{"formula": "gaseous AsCl2(NHtBu)", "case": "name: (tert-butylamino)dichloroarsine", "xc": "CCSD(T)//ωB97X-D3(BJ)", "remark": "not checked against measurements; the ion is at best metastable", "AIE [eV]": 8.72}
{"formula": "gaseous GaCp2", "case": "name: bis(cyclopentadienyl)gallium", "xc": "ωB97M-V//ωB97X-D3(BJ)", "remark": "not checked against measurements", "AIE [eV]": 5.69}
{"formula": "gaseous SeMe(NHtBu)", "case": "name: (tert-butylamido)(methyl)selenium", "xc": "ωB97M-V//ωB97X-D3(BJ)", "remark": "not checked against measurements; the ion is at best metastable", "AIE [eV]": 7.31, "AEA to a weakly bound anionic complex of fragments [eV]": -0.05, "vertical detachment energy of the anion (weakly bound fragments) [eV]": 2.21}
{"formula": "gaseous TaF4(NiPr2)", "case": "name: (diisopropylamido)tetrafluorotantalum", "xc": "B2GP-PLYP-D3(BJ)//ωB97X-D3(BJ)", "remark": "not checked against measurements; the ion is at best metastable", "AIE [eV]": 8.50}
{"formula": "gaseous Pt(CO)3", "case": "name: tricarbonylplatinum", "xc": "CCSD(T)//ωB97X-D3(BJ)", "AIE [eV]": 8.45}
{"formula": "gaseous SbCl2(OtBu)", "case": "name: (tert-butoxo)dichloroantimony", "xc": "ωB97M-V//ωB97X-D3(BJ)", "remark": "not checked against measurements; the ion is at best metastable", "AIE [eV]": 9.37}
{"formula": "gaseous Ni(OH)(iPr-amd)", "case": "name: (N,N'-diisopropylacetamidinato)(hydroxo)nickel", "xc": "PBE0-D3(BJ)//ωB97X-D3(BJ)", "remark": "not checked against measurements; a ground state's spin is unsure", "AIE [eV]": 7.13}
{"formula": "gaseous PtMe(PMe3)", "case": "name: methyl(trimethylphosphine)platinum", "xc": "ωB97M-V//ωB97X-D3(BJ)", "remark": "not checked against measurements", "AIE [eV]": 6.09}
{"formula": "gaseous NiH(iPr-amd)", "case": "name: (N,N'-diisopropylacetamidinato)hydridonickel", "xc": "r2SCAN-D4//ωB97X-D3(BJ)", "remark": "not checked against measurements; a ground state's spin is unsure", "AIE [eV]": 6.98}
{"formula": "gaseous Co(NCMe)", "case": "name: (acetonitrile)cobalt", "xc": "ωB97M-V//ωB97X-D3(BJ)", "remark": "not checked against measurements; a ground state's spin is unsure; spin-contaminated", "AIE [eV]": 5.40}
{"formula": "gaseous Te(NEtMe)2", "case": "name: bis(ethylmethylamido)tellurium", "xc": "B2GP-PLYP-D3(BJ)//ωB97X-D3(BJ)", "remark": "not checked against measurements; the ion is at best metastable", "AIE [eV]": 6.90}
{"formula": "gaseous W(CO)4(py)", "case": "name: tetracarbonyl(pyridine)tungsten", "xc": "ωB97M-V//ωB97X-D3(BJ)", "remark": "not checked against measurements; far from the other functionals", "AIE [eV]": 6.74}
{"formula": "gaseous CoCp(C2Me2)", "case": "name: (2-butyne)(cyclopentadienyl)cobalt", "xc": "ωB97M-V//ωB97X-D3(BJ)", "remark": "not checked against measurements; a ground state's spin is unsure", "AIE [eV]": 6.52, "electron affinity at the fixed neutral geometry [eV]": 0.30, "AEA [eV]": 0.62}
{"formula": "gaseous CrO2Et2", "case": "name: diethyldioxochromium", "xc": "B2GP-PLYP-D3(BJ)//ωB97X-D3(BJ)", "remark": "not checked against measurements; spin-contaminated", "adiabatic ionization potential with rearrangement of the cation [eV]": 8.43, "AEA [eV]": 1.64, "vertical detachment energy (VDE) of the anion [eV]": 1.97}
{"formula": "gaseous LaCl(NiPr2)", "case": "name: chloro(diisopropylamido)lanthanum", "xc": "ωB97M-V//ωB97X-D3(BJ)", "remark": "not checked against measurements", "AIE [eV]": 4.80}
{"formula": "gaseous NiCl2(tmeda)", "case": "name: dichloro(tetramethylethylenediamine)nickel", "xc": "B2GP-PLYP-D3(BJ)//ωB97X-D3(BJ)", "remark": "not checked against measurements; a ground state's spin is unsure", "AIE [eV]": 8.37}